Calculated properties

compound	symmetry	method	remark	energy of formation [eV/atom]
PbCaSrBaSe$_4$	P1	GGA-PBEsol	doubtful: it relaxed to a cell whose proportions differ from the given one's by over 8%	-1.65